Calculations on SrV₂C₂ (P4mm) (FM ordering) with RPBE (remark: doubtful: it includes the strain energy of another functional's geometry) yield a ΔEf of -0.2 eV per atom.
With RPBE, we obtain for SnGeSi₂O₈ (Pmmm) (+0.75% [100]/[001] shear strain) a conduction-band effective mass of 0.28 m_0.
Calculations on NaMnO2 (P-1) with PW91 yield a total magnetic moment per atom of 0.0 μB per atom.
Calculations on Ba₂PbHfO₆ (P4/mmm) with DFT-PBE (remark: doubtful) yield a hole conductivity effective mass (directional harmonic mean) of 1.340 m_0.
Calculations on delafossite YCuO₂ (R3̄m) (external pressure of 1.5 GPa) with AM05 (remark: doubtful) yield a hole conductivity effective mass (directional harmonic mean) of 1.566 m_0.
With DFT (r2SCAN), we obtain for PdAu (R3̄m) (uniaxial [11̄00] strain of +1.2%) a mean Fermi velocity ⟨vF⟩ of 5.250 10⁵ m/s.
With DFT-PBE, we obtain for La₂NiSnO₆ (Fm3̄m) (external pressure of 10 GPa) a lattice parameter a of 7.883 Å, a mass per unit volume of 7.474 g/cc, a mean nearest-neighbor separation of 2.120 Å and a mean Ni-site bond distance (CN = 6) of 1.947 Å.
Calculations on W₃GeSi₅ (Cm) (+3% [001]/[010] shear strain) with optB88-vdW (remark: doubtful) yield a density of states within about 0.2 eV of the Fermi energy of 0.115 states/eV per atom.
With DFT-PBEsol, we obtain for LaLiH₂F₂ (R3m) (external pressure of 8 GPa) an average volume per atom of 11 A^3/atom.
With DFT (LDA), we obtain for Hf₂Zr₂Ti₃N₇ (R3m) (biaxially strained by +0.75% in the (0001) plane) an average volume per atom of 11 A^3/atom.
With DFT (LDA), we obtain for ordered Al₀.₅Ga₀.₅N (P3m1) an elastic constant C33 of 401.9 GPa, an elastic constant C44 of 100.9 GPa, a VRH Poisson's ratio of 0.262, a Vickers hardness HV from an empirical formula of 17.69 GPa, a longitudinal sound velocity vl (polycrystalline) of 8.664 km/s and a shear sound speed (polycrystalline) of 4.919 km/s.
With DFT-PBEsol, we obtain for SrPI (I4mm) a ΔEf of -0.8 eV per atom.